Simulation summary

Within DFT (PBEsol), ordered InAs0.25P0.125Sb0.625 (space group Cm) is found to have a mixing enthalpy with respect to Cm In8P3Sb5 and Cm In8As3Sb5 of 0.279 meV/atom.